Computed values

Calculations on Sn3In3Pd4 (P3m1, No. 156) with PET-OMat-S (machine-learned potential) yield a heat of formation of -0.41 eV per atom.
With DFT-r2SCAN, we obtain for Ta8Ru (I4/mmm) a heat of formation of -0.14 eV per atom.
Calculations on IrRbS2 (P-3m1, No. 164) with TM yield a heat of formation of -0.72 eV per atom.
Calculations on Gd3Co2Zn (P4/mmm) with DFT-PBEsol (remark: doubtful) yield a heat of formation of -0.18 eV per atom.
With DFT-PBEsol, we obtain for NiCoRu6 (Pm-3, No. 200) a heat of formation of 0.39 eV per atom.
With OFR2, we obtain for Pd4Au4Ge (I4/mmm, No. 139) a heat of formation of -0.11 eV per atom.
With PET-OMat-S (machine-learned potential), we obtain for Pd3CoFe4B4 (Amm2, No. 38) a heat of formation of -0.09 eV per atom.
Calculations on CoMnS2 (P-4m2, No. 115) with DFT-r2SCAN (remark: doubtful: it includes the strain energy of another functional's geometry) yield a heat of formation of -0.46 eV per atom.
Calculations on TaNb6MoC4 (P3m1) with r2SCAN+SOC (remark: doubtful: it includes the strain energy of another functional's geometry) yield a heat of formation of -0.58 eV per atom.
Calculations on KAsH4 (C2) with DFT-HSE06 (remark: doubtful: it includes the strain energy of another functional's geometry) yield a heat of formation of 0.03 eV per atom.
Calculations on ScGe3 (Cmcm) with DFT-r2SCAN yield a heat of formation of -0.39 eV per atom.
Calculations on ordered Cd0.5Zn0.5Se0.25Te0.75 (P3m1, No. 156) with rSCAN (remark: doubtful: it includes the strain energy of another functional's geometry) yield a heat of formation of -0.56 eV per atom.
Calculations on NbHfBa2Se6 (P4/mmm, No. 123) with DFT-HSE06 (remark: doubtful: it includes the strain energy of another functional's geometry) yield a heat of formation of -1.55 eV per atom.
Calculations on BiSbSi2O7 (C2, No. 5) with DFT-PBEsol yield a heat of formation of -2.07 eV per atom.
Calculations on Fe2TiSi (Fm-3m, No. 225) with DFT-PBEsol yield a heat of formation of -0.81 eV per atom.
With DFT-PBEsol, we obtain for Ni2TiW5 (P-4m2, No. 115) a heat of formation of 0.05 eV per atom.
With r2SCAN+rVV10, we obtain for PtNiNb5Ti (Pmm2, No. 25) (remark: doubtful: it includes the strain energy of another functional's geometry) a heat of formation of -0.31 eV per atom.
Calculations on ordered Ge2Se2.5S0.5 (C2/m, No. 12) with DFT-HSE06 (remark: doubtful: it includes the strain energy of another functional's geometry) yield a heat of formation of -0.10 eV per atom.
Calculations on ordered MgGa0.5Al1.5O4 (R3m, No. 160) with SevenNet-l3i5 (machine-learned potential) yield a heat of formation of -2.75 eV per atom.
With MS1, we obtain for Al5Cu2Ni2Pt (P4mm, No. 99) a heat of formation of -0.60 eV per atom.
With DFT-PBEsol, we obtain for BiSr2PO6 (Cmc21, No. 36) a heat of formation of -2.58 eV per atom.
Calculations on YRu2Zn3 (P6/mmm) with PET-OMAD-S (machine-learned potential) yield a heat of formation of -0.20 eV per atom.
Calculations on SnZrS2Se2 (Cm, No. 8) with rVV10 yield a heat of formation of -0.90 eV per atom.
Calculations on TiSn3S7Te (P3m1) with rev-vdW-DF2 yield a heat of formation of -0.64 eV per atom.